orthorhombic ZrTaW [Imma]
functional: EAM (force field)
bulk modulus: 183 GPa

hexagonal MoWRu4Co2 [P-6m2], 1:1 superlattice
functional: MACE-MPA-0 (machine-learned potential)
bulk modulus: 293 GPa

CuAu-ordered GaSb0.5As0.5, 1:1 superlattice
functional: PET-MAD-S 1.6 (machine-learned potential)
bulk modulus: 56 GPa

In2AlGaO6 [R3]
functional: MACE-MPA-0 (machine-learned potential)
bulk modulus: 168 GPa